formula & space group & system & functional & remark & result \\
\hline
SrMgLa2 & Pmm2 & - & MS0 & - & heat of formation 0.05 eV atom⁻¹ \\
cubic In1 O1 Sc3 & Pm3̄m & - & BEEF-vdW & - & lowest zone-center optical phonon frequency (negative if imaginary) 149.0 cm⁻¹ \\
tetragonal yttrium dicarbide & - & +2% biaxial strain in the (001) plane, other dimensions held & DFT-r2SCAN & - & lowest zone-center optical phonon frequency (negative if imaginary) 295.2 cm⁻¹ \\
rhombohedral Ca2 I2 Te1 & R3̄m & on the lattice of Sr2TeI2 & r2SCAN+rVV10 & - & mean distance to the closest neighbouring atom 3.209 Å; average Ca-site bond length (6 nearest neighbors) 3.230 Å \\
monoclinic Br4 Ge1 K2 & C2/m & +1% biaxial strain in the (001) plane & DFT-PBEsol & - & energy relative to the unstrained structure 0.547 meV atom⁻¹; average in-plane stress (σ_xx + σ_yy)/2 (tensile > 0) 0.276 GPa \\
tetragonal As2 Ge1 Sn1 Te4 Ti4 & I4̄2m & at 6 GPa & r2SCAN+rVV10 & - & V/N 19.2 Å3/atom \\
monoclinic Cd1 I4 Li1 Na1 & P2/m & - & DFT-r2SCAN & - & mass density 4.500 g/cc; mean distance to the closest neighbouring atom 3.042 Å; lattice parameter along the a axis 7.482 Å; b-axis lattice constant 4.342 Å; length of lattice vector c 7.813 Å; lattice parameter β (conventional cell) 109.1 ° \\
rhombohedral Be1 Mg2 Te5 Zn2 & R3m & - & DFT-HSE06 & - & calculated minimum direct energy gap 2.590 eV; reciprocal of the direction-averaged inverse hole effective mass 0.336 m_0 \\
ZrCl4 & I-42m & at 4 GPa & r2SCAN+D3(BJ) & - & calculated electronic band gap 4.26 eV \\
trigonal As2 Ti1 Zr1 & P3̄m1 & - & DFT-HSE06 & - & V/N 18.7 Å3/atom \\
ScAl7N8 & P3m1 & - & DFT-HSE06 & - & calculated minimum direct energy gap 4.291 eV \\
monoclinic Be2 Bi1 Sb3 Si2 & C2 & - & DFT-r2SCAN & - & calculated electronic band gap 0.57 eV \\
trigonal Hf1 Pt1 S6 Zr1 & P3m1 & - & rVV10 & - & calculated minimum direct energy gap 1.185 eV \\
tetragonal Al2 Pb1 S4 & I422 & - & DFT-r2SCAN & - & electron effective mass m* 0.31 m_0 \\
rhombohedral C2 W3 & R3̄c & - & MACE-MPA-0 (machine-learned potential) & - & V/N 11.8 Å3/atom \\
orthorhombic dicalcium cuprate (Ca₂CuO₃) & Immm & +1% uniaxial strain along [001] & DFT (LDA) & - & mean density of states in a window of roughly ±0.2 eV centred on E_F 0.122 states/eV per atom \\
rhombohedral Au1 Ga1 In2 & R3m & - & DFT-r2SCAN & - & lattice parameter along the a axis 4.491 Å; length of lattice vector c 16.08 Å; mass density 8.802 g/cc; mean distance to the closest neighbouring atom 2.769 Å \\
monoclinic Ba2 Bi2 O2 Se3 & C2/m & - & optB88-vdW & doubtful & reciprocal of the direction-averaged inverse hole effective mass 0.436 m_0 \\
WMoAl2 & Pmmm & - & revTPSS & - & mean density of states in a window of roughly ±0.2 eV centred on E_F 0.616 states/eV per atom \\
tetragonal Ag2 K1 O4 P1 & I4̄2m & - & DFT-PBEsol & - & reciprocal of the direction-averaged inverse hole effective mass 1.090 m_0 \\
tetragonal Au3 Hf2 Rh1 & P4mm & - & HISS & without LO-TO splitting & highest-frequency Γ mode without LO–TO splitting 175 cm⁻¹ \\
rhombohedral Al1 Pt1 Sr2 & R3m & +2% uniaxial strain along [11-20] & DFT-HSE06 & - & mean density of states in a window of roughly ±0.2 eV centred on E_F 0.664 states/eV per atom; mean carrier speed at the Fermi energy 5.242 10⁵ m/s; σ_uniaxial (tensile > 0) 0.714 GPa \\
trigonal C1 Hf2 N4 & P3̄m1 & - & optB88-vdW & - & heat of formation -1.46 eV atom⁻¹ \\
triclinic As2 Be1 Ge2 P2 Zn1 & P1 & - & HSEsol+SOC & - & electron effective mass m* 0.41 m_0 \\